Computed values

Ba4HfTi3O12 (space group I4mm) by HSE06 → calculated E$_g$ (with SOC) 3.59 eV